formula & symmetry & case & functional & remark & result \\
\hline
triclinic NiGa$_{12}$O$_{19}$ & P1, #1 & - & r²SCAN & the magnetic order is undecided & maximum on-site magnetic moment 1.64 Bohr magnetons; saturation magnetisation μ_0M_s 0.07 T; FM stabilisation energy against the most favourable competing order 0.0 meV per magnetic atom \\
cubic ScZr$_6$N$_8$ & Fm-3m, #225 & - & r²SCAN & - & absolute reflectance anisotropy between polarizations at 633 nm 0 points; mean interband contribution to Im ε between 800 and 2500 nm 0.2; spectrally averaged (700–1350 nm) volume-normalised absorption of a small nanosphere in water 27.3 μm² per μm³; spectrally averaged (400–700 nm) volume-normalised absorption of a small nanosphere in water 12.3 μm² per μm³ \\
orthorhombic strontium orthosilicate & Pnma, #62 & - & r²SCAN & - & net magnetization 0.00 μB/atom \\
SOF2 & P21/c & (001) surface & r2SCAN+rVV10 & - & IP 8.32 eV \\
rhombohedral BaFe$_3$PtSb$_{12}$ & R-3, #148 & temperature: 300, grain: 50 & HSE & - & phonon thermal conductivity along c at room temperature from Boltzmann transport calculations with the HSE06 hybrid functional 8.38 W m-1 K-1; proportion of κ$_{lat}$ remaining with grain-boundary scattering in 50 nm grains at room temperature (HSE06 hybrid functional) 38 % \\
trigonal YGeAsO$_6$ & P312, #149 & - & r2SCAN, at 300 K with vibrations & - & r2SCAN volume at room temperature including vibrational effects 11.36 Å^3/atom \\
Os4Si3 & Pnma & - & GGA-PBEsol & - & K$_0$ 309 GPa \\
tetragonal KBaMgGaS$_4$ & I-4, #82 & - & r²SCAN & - & cell volume per atom 25.6 Å^3/atom \\
orthorhombic LuCu & Pnma, #62 & - & r2SCAN+rVV10 & - & K$_0$ 85 GPa \\
rhombohedral ZnBe$_4$Te$_5$ & R3m, #160 & - & G0W0@r2SCAN (with r2SCAN's spin-orbit coupling added) & - & theoretical minimum direct band gap (G0W0+SOC) 3.46 eV; theoretical G₀W₀+SOC gap difference E$_g$(direct) − E$_g$(fundamental) 0.93 eV \\
trigonal K$_3$Ba$_4$Mn$_{12}$Ga$_4$As$_{16}$ & P-3m1, #164 & - & r²SCAN & - & ρ 4.80 g cm⁻³; energy relative to the most stable decomposition products 79 meV/atom; cohesive energy E$_c$ 3.44 eV/atom; N(E$_F$) 0.09 per eV per atom \\
orthorhombic nickel selenate & Cmcm, #63 & - & r2SCAN+U & - & maximum on-site magnetic moment 1.72 Bohr magnetons; saturation magnetisation μ_0M_s 0.00 T; FM stabilisation energy against the most favourable competing order -12 meV per magnetic atom \\
tetragonal Ba$_3$Nb$_5$O$_{14}$N & P4bm, #100 & - & r2SCANh & - & cell volume per atom 14.0 Å^3/atom \\
tetragonal Cs$_2$InGaTe$_4$ & I-42m, #121 & - & Boltzmann equation in r2SCAN+rVV10 & - & proportion of κ$_{lat}$ due to interband phonon tunnelling at room temperature (r2SCAN with vdW interactions) 6.00 %; κ$_L$,max/κ$_L$,min at room temperature (r2SCAN, BTE) 2.60; smallest eigenvalue of the κ$_L$ tensor at room temperature (r2SCAN-BTE) 0.80 W m-1 K-1; mean relative phonon linewidth at room temperature (dispersion-corrected r2SCAN) 2.1 %; mean κ$_{lat}$ at room temperature obtained by solving the phonon Boltzmann equation with r2SCAN force constants 1.22 W m-1 K-1 \\
Bi2O2ICl & P4mm & - & r²SCAN & - & r2SCAN electronic dielectric constant 6.30 \\
alpha-manganese(II) selenide & - & - & r2SCAN, quasi-harmonic to first order & - & r²SCAN orientation-averaged coefficient of linear thermal expansion at room temperature 16.2 ppm/°C; average linear thermal expansion coefficient from 300 to 1000 K calculated with r2SCAN 16.6 ppm/°C; mode-averaged Grüneisen parameter at room temperature calculated with the r²SCAN functional 1.73; (∂P/∂T)_V at room temperature (r2SCAN) 3.47 MPa/K \\
Si2ON2 & Cmc21 & - & r²SCAN & - & energy of the next band above the CBM at the same k-point, relative to the CBM 1.65 eV; smallest energy separation to the next band among states near the valence band maximum 0.37 eV; effective hole mass m$_h$* along the direction of smallest mass 2.17 m₀; m$_h$* along the heaviest direction 5.73 m₀; splitting between the spin-up and spin-down valence band maxima 0.00 eV; VB1–VB2 splitting at the VBM 0.83 eV \\
monoclinic K$_2$Ag$_2$ThSe$_4$ & C2/m, #12 & - & HSE & - & theoretical electronic band gap 1.87 eV \\
tetragonal Sc$_2$HfAu$_6$ & I4/mmm, #139 & - & GGA-PBEsol & - & heat of formation -0.79 eV/atom \\
monoclinic zinc diphosphate & C2, #5 & - & HSE & - & net magnetization 0.00 μB/atom \\
cubic ZrPtSi & F-43m, #216 & carriers: holes & PBEsol, with the gap widened to HSE06's & - & ion-clamped dielectric constant (E$_g$ increased to the HSE06 value) 14.8; static dielectric constant with the band gap corrected to the HSE06 value 18.9 \\
trigonal SrZnGaSi$_5$As$_2$ & P-3m1, #164 & - & HSE & - & theoretical electronic band gap 0.92 eV \\
orthorhombic CdIn$_2$SnP$_4$ & Pmm2, #25 & temperature: 300 & Boltzmann equation in PET-MAD, on a structure that the potential relaxed and DFT didn't & - & relative contribution of four-phonon processes to the scattering of heat-carrying modes at room temperature, from the Boltzmann transport equation with a machine-learned potential 19.0 %; cutoff MFP giving half of the total lattice thermal conductivity at room temperature by the BTE with a machine-learned force field 290.9 nm; lattice thermal conductivity along the a axis at room temperature from the Boltzmann transport equation with a machine learning interatomic potential 21.00 W m-1 K-1; lattice thermal conductivity κ$_b$ at room temperature from BTE calculations with an ML potential 17.47 W m-1 K-1; κ$_L$ along c at room temperature (MLIP-BTE) 17.87 W m-1 K-1 \\
BaSn3S4 & R3 & - & r2SCAN+rVV10 & - & theoretical smallest direct gap 1.88 eV \\